DFT results

When Al substituting for Mg in MgCu2O3 (space group Pmmn) (1 in 8) is calculated with LDA, the density of states within about 0.4 eV of the Fermi level is 0.409 states/eV per atom.
We ran LDA on IrPtNi4Al6 (space group P1) and found that its density of states within about 0.4 eV of the Fermi level is 0.384 states/eV per atom.
When the point defect Ga_In in Ti5In2 (space group C2/m) (1/8 substitution) is calculated with HSE06, the density of states within about 0.4 eV of the Fermi level is 0.627 states/eV per atom.
When the point defect Ag_Cu in Ba2IrCu (space group R3m) (1/7 substitution) is calculated with MVS, the density of states within about 0.4 eV of the Fermi level is 0.644 states/eV per atom.
When Co substituting for Ni in YNiSi (space group I41md) (1 in 10) is calculated with PBEsol, the density of states within about 0.4 eV of the Fermi level is 0.744 states/eV per atom.
We ran HSEsol on BaSrMg12Zn8 (space group P-6m2) (remark: doubtful) and found that its density of states within about 0.4 eV of the Fermi level is 0.317 states/eV per atom.
When the point defect Cd_Fe in Sr2FeNbO6 (space group Fm-3m) (1/4 substitution) is calculated with PBEsol, the density of states within about 0.4 eV of the Fermi level is 0.181 states/eV per atom, the spin polarisation near the Fermi level is 27.82 %, the net spin moment of the cell is 13.78 μB and the largest spin moment on one atom is 3.522 μB.
We ran PBEsol on the point defect Co_Pt (site 4 of 4) in Ti2Pt9Zn (space group P4/mmm) (1/18 substitution) and found that its density of states within about 0.4 eV of the Fermi level is 0.553 states/eV per atom, its spin polarisation near the Fermi level is -12.58 %, its net spin moment of the cell is 1.592 μB and its largest spin moment on one atom is 1.322 μB.